First-principles data

Within SevenNet-0 (machine-learned potential), lithium aluminate (space group R3̄m) (remark: doubtful: the cell is unstable against strain in DFT) is found to have an elastic constant C11 of 296.7 GPa, an elastic constant C12 of 85.89 GPa, an elastic constant C13 of 29.41 GPa, an elastic constant C33 of 350.1 GPa and an elastic constant C44 of -29.12 GPa.
IrCoSi₂ (space group P2₁) (ε_biax = +1% in the (001) plane, all other strains zero) was studied in DFT-PBEsol, where its strain energy per atom equals 4.073 meV per atom and its average in-plane stress (σxx + σyy)/2 (tensile > 0) equals 5.432 GPa.
HfWCN (space group R3m) (P = 5 GPa) was studied in DFT-PBE, where its lattice parameter a equals 3.152 Å, its c-axis lattice parameter equals 15.41 Å, its ρ_calc equals 14.59 g/cm^3, its mean nearest-neighbour (NN) spacing equals 2.197 Å, its distance from hafnium to the closest atom in its first coordination shell equals 2.234 Å and its first-shell Hf bond distance (max.) equals 2.269 Å.
Sc₃LuN (space group Pm3̄m) was studied in PET-OMat-S (machine-learned potential), where its GH equals 24.19 GPa, its modulus of elasticity (Hill average) equals 65.56 GPa, its elastic constant C11 equals 89.69 GPa, its elastic constant C12 equals 68.02 GPa and its elastic constant C44 equals 41.08 GPa.